Formula  Case  Theory  Remark  Stable charge with the Fermi level at the VBM of amorphous La2O3 [e]  Stable charge with the Fermi level at the CBM of amorphous La2O3 [e]
H_i near the a-La2O3/a-HfO2 interface  distance to interface 1 = 0.1 Å, in a-La2O3, CN(O) = 1 at q = +1, CN(Hf) = 1 and CN(La) = 2 at q = -1  r2SCAN  one site in one model; shallow levels aren't counted  1  -1
H_i near the a-La2O3/a-SiO2 interface  site in a-La2O3 at 5.3 Å from interface no. 2, bound to 1 O in the +1 state and to 3 La in the -1 state  r2SCAN  one site in one model; shallow levels aren't counted  1  -1